transition-state theory on r2SCAN+rVV10 (no better than guessing on published processes) gives the initial uptake of (cyclopentadienyl)tris(dimethylamido)hafnium after the inhibitor pyridine (100 Pa; a layer with a one-molecule gap in each cell wherever it stays) on bare Cu(111) as against amorphous HfO₂ with 6.7 × 10¹⁴ OH/cm² (precursor at 10 Pa) (remark: this method missed its lab check on sticking probabilities; first steps on ideal surfaces, not a film's selectivity; one patch of a glass that a learned potential made; this approach missed its lab check on selectivity; uptake on Cu(111) is rough) a decadic logarithm of the uptake rate ratio r(Cu(111))/r(HfO₂) at 150 °C of -13.5, a decadic logarithm of the uptake rate ratio r(Cu(111))/r(HfO₂) at 250 °C of -12.1 and a decadic logarithm of the uptake rate ratio r(Cu(111))/r(HfO₂) at 350 °C of -0.8.